Calculated properties

crystal & space group & functional & remark & Yb-site bond distance averaged over the first neighbor shell [angstrom] \\
\hline
tetragonal Yb4Sb2O & I4/mmm, tetragonal & PBEsol & doubtful & 2.390 \\